We ran r2SCAN on antimony impurity atoms dissolved in hexagonal osmium (Os) (space group P6₃/mmc) (remark: this method missed its lab check on differences between solutes) and found that its Q_vac (equilibrium, from the most stable site) is 5.78 eV.